Sr2Ir3Au (R-3m)
functional: r2SCAN meta-GGA
resistivity times mean free path, ρλ (along c): 20.31 10⁻¹⁶ Ω m²

LiRh2Ti (#123)
functional: r2SCAN meta-GGA
remark: doubtful
resistivity times mean free path, ρλ (along c): 9.147 10⁻¹⁶ Ω m²

Hf3CO2 (#139), on the lattice of Hf3CN2
functional: DFT (PBEsol)
resistivity times mean free path, ρλ (along c): 6.550 10⁻¹⁶ Ω m²

SrSn5 (P6/mmm)
functional: DFT (PBEsol)
resistivity times mean free path, ρλ (along c): 17.34 10⁻¹⁶ Ω m²

CuAuPt4 (#123)
functional: r2SCAN meta-GGA
resistivity times mean free path, ρλ (along c): 8.429 10⁻¹⁶ Ω m²

Zn4AuCu (P4/mmm), on the lattice of Pd4AuCu
functional: DFT (PBEsol)
resistivity times mean free path, ρλ (along c): 9.570 10⁻¹⁶ Ω m²

ordered PdIn0.5Al0.5 (#123)
functional: r2SCAN meta-GGA
resistivity times mean free path, ρλ (along c): 11.69 10⁻¹⁶ Ω m²

ZnPdSr2 (#160)
functional: r2SCAN meta-GGA
resistivity times mean free path, ρλ (along c): 20.56 10⁻¹⁶ Ω m²

La2ZnN2 (#139)
functional: r2SCAN meta-GGA
resistivity times mean free path, ρλ (along c): 12.34 10⁻¹⁶ Ω m²

SnPd2AgAu2 (#115), on the lattice of Au2AgIn2Sn
functional: r2SCAN meta-GGA
resistivity times mean free path, ρλ (along c): 17.24 10⁻¹⁶ Ω m²

Rh2LaB2N (#139)
functional: r2SCAN meta-GGA
resistivity times mean free path, ρλ (along c): 19.29 10⁻¹⁶ Ω m²

AlW (#129)
functional: AM05
resistivity times mean free path, ρλ (along c): 25.70 10⁻¹⁶ Ω m²